Calculated properties

At the HSE level, oxygen vacancy with incorporated fluorine near the interface between amorphous La2O3 and the amorphous SiO2 beneath it (0.3 Å into the a-SiO2 from interface 1) (remark: one site in one model; a metastable level; includes a wider rearrangement of the stack; its depth differs with its charge; this method missed its lab check) shows a transition level above valence band of amorphous La2O3 (0/-1) of 2.87 eV.